At the r²SCAN+rVV10 level, a single Ru adatom on Re(0001) shows a distance to the nearest Re atom (at the easiest hop's saddle) of 2.38 Å, a height above the clean surface's outermost atom (at the easiest hop's saddle) of 1.89 Å, a Bader charge (at the easiest hop's saddle) of -0.27 e and a magnitude of its Hirshfeld spin moment (at the easiest hop's saddle) of 1.24 μB.